Ni4TiGeO8 (Immm) was studied in r²SCAN+U, where its net magnetization equals 0.00 μ_B/atom.
Within r²SCAN+rVV10, Sn4As3 (R-3m) is found to have a ρ of 6.66 g/cm3, a signed distance to the hull of all other phases (positive above) of -7 meV per atom, an energy of cohesion of 3.38 eV per atom and a density of states at the Fermi level of 0.26 per eV per atom.
Within r²SCAN+U with independent particles and r²SCAN+U's gap, at 589 nm, cupromolybdite (Cu3Mo2O9) is found to have a Δn at 589 nm (for hν < direct E_g) of 0.121 and a refractive index at 589 nm (for photon energies below the direct gap) of 2.39.
In the lab, WSe2 (P63/mmc) shows a Young's modulus of 258.6 GPa (monolayer). Within r²SCAN+rVV10, 2H-WSe2 is found to have an elastic shear modulus of 38 GPa and a Young's modulus E of 92 GPa.
Within r²SCAN+D4, Zr3Se (P42/n) is found to have an E_f of -0.80 eV per atom.
Experimentally, BaCN2 (orthorhombic, Pn21a or Pnma) has a density of 3.11 g/cm³ (single crystal, X-ray density, X-ray diffraction). rhombohedral BaCN2 was studied in r²SCAN, where its ρ equals 3.67 g/cm3, its signed distance to the hull of all other phases (positive above) equals 52 meV per atom and its energy of cohesion equals 5.69 eV per atom.
HfTi2O (Cmmm) was studied in r²SCAN, where its electrical resistivity due to phonon scattering at 300 K in the direction of highest conductivity, calculated with r²SCAN equals 15.05 uOhm cm.
DyIr2Si2 (I4/mmm) was studied in r²SCAN, where its 300 K resistivity of 8-nm-wide square nanowires calculated with the r²SCAN functional equals 22.0 uOhm cm.
Cu4TiTe4 (I-42m) was studied in r²SCAN, where its E_f equals -0.35 eV per atom.
Within AMSET (on r²SCAN's bands), AgMgGaTe3 (Cm) is found to have an electron mobility in the photodiode of 398.0 cm²/Vs and a photodiode hole mobility μ_h of 67.5 cm²/Vs.
Within r²SCAN, Pd3Au2H (Imm2) is found to have an E_f of -0.10 eV per atom.
Within HSE06, Ag2InAlO4 (P-3m1) is found to have a mean atomic volume of 12.9 A^3/atom.